Simulation summary

Q: What does DFT-LDA give for MnNiP [P-62m, #189]?
A: The magnetic moment is 0.81 μB/atom.

Q: What does GGA-PBE give for GdSn3 [P4/mmm]?
A: The near-Fermi-level density of states (DOS, window half-width ≈ 0.4 eV) is 0.461 states/eV per atom and the max. atomic spin moment ms is 7.302 Bohr magnetons.

Task: estimate the rSCAN result for GeSi3C3Sn [Pm, #6] (-2.4% (010) biaxial strain).
Answer: near-Fermi-level density of states (DOS, window half-width ≈ 0.2 eV) 0.029 states/eV per atom

Q: What does GGA-PBE give for Ni6InAs [P4/mmm, #123]?
A: The volume per atom is 12.3 Å³/atom.

Task: estimate the WC result for CaMgFeH6 [F-43m, #216].
Answer: calculated band gap 1.55 eV

Q: What does WC give for W3MoGe3Si5 [P4mm] (-1.2% biaxial strain in the (001) plane)?
A: The near-Fermi-level density of states (DOS, window half-width ≈ 0.4 eV) is 0.177 states/eV per atom.

Task: estimate the GGA-PBE result for delta-TiN (+1.5% (110) biaxial strain).
Answer: wavenumber of the lowest-lying optical phonon at the Brillouin zone centre (negative if imaginary) 460.7 cm⁻¹

Q: What does GGA-PBEsol give for WMoO6 [Cmm2, #35] (ε_[001] = +1.5%, uniaxial)?
A: The E_strained − E_unstrained is 0.982 meV/atom and the σ_uniaxial (tensile > 0) is 1.412 GPa.

Task: estimate the PET-OMat-S (machine-learned potential) result for ZrMo2 Laves phase (+1.6% (001) biaxial strain).
Answer: E_strained − E_unstrained 6.271 meV/atom and average of the two in-plane principal stresses (tension taken as positive) 3.354 GPa

Task: estimate the GGA-PBEsol result for LaOCl [P4/nmm, #129] (using the YOCl cell parameters).
Answer: wavenumber of the lowest-lying optical phonon at the Brillouin zone centre (negative if imaginary) 133.4 cm⁻¹, average ε∞ 4.857, n∞ (orientational average) 2.204 and extraordinary minus ordinary refractive index -0.014

Task: estimate the GGA-PBEsol result for LaIrGe3 [I4mm].
Answer: near-Fermi-level density of states (DOS, window half-width ≈ 0.2 eV) 0.293 states/eV per atom

Task: estimate the PET-OMAD-S (machine-learned potential) result for Ag6GeCrS8 [Pm, #6] (-1% (010) biaxial strain).
Answer: E_strained − E_unstrained 1.056 meV/atom and average of the two in-plane principal stresses (tension taken as positive) -0.817 GPa

Q: What does WC give for CoFe [P-6m2] (remark: doubtful: a missing or small moment may come from starting with too little spin, or none)?
A: The E_f is 0.13 eV per atom.

Task: estimate the r²SCAN result for SnSiO4 [C2, #5] (remark: doubtful: it includes the strain energy of another functional's geometry).
Answer: E_f -2.23 eV per atom

Q: What does r²SCAN give for Nb8CN7 [P-3m1, #164] (applied [1-100]–[0001] shear of +4.5%)?
A: The near-Fermi-level density of states (DOS, window half-width ≈ 0.4 eV) is 0.260 states/eV per atom.

Q: What does PET-OMAD-S (machine-learned potential) give for HfZrN2 [P-6m2, #187] (ε_[1-100] = -1.5%, uniaxial)?
A: The E_strained − E_unstrained is 3.217 meV/atom and the σ_uniaxial (tensile > 0) is -5.940 GPa.